{"compound": "InGaZnO4 in a low-density amorphous state at 5.53 g/cm³", "system": "O atom (bonded to 1 In and 3 Ga at 1.88 to 2.62 Å), pristine structure from quench run 7", "method": "r2SCAN", "remark": "such values missed their lab check; a learned potential made the glass; the sign means little, as η is near 1", "NQCC C_Q for ¹⁷O [MHz]": -3.64, "asymmetry parameter η of the electric field gradient tensor": 0.95}